Bi substituting for Li in LiPt2 (space group Fd-3m) (25% Bi) was studied in DFT-r2SCAN, where its lattice constant a equals 7.479 Å, its doped-site bond distance d_avg, averaged over the 16 nearest neighbours equals 3.184 Å and its relative change in volume per atom equals 4.105 %.
Ir7Pt (space group P-1) was studied in DFT-PBE, where its lattice constant a equals 2.747 Å, its lattice parameter b equals 4.754 Å and its lattice parameter c equals 9.106 Å.